Computed values

Calculations on Ag diffusing along a symmetric Σ5 (310)[001] tilt boundary in BCC molybdenum with DFT (PBEsol) (remark: the same calculation in r2SCAN missed its lab check) yield a relative energy of substitutional Ag, referenced to the most stable Ag state there of 0.00 eV and an energy of interstitial or interstitialcy Ag above the most favourable Ag configuration there of 1.79 eV.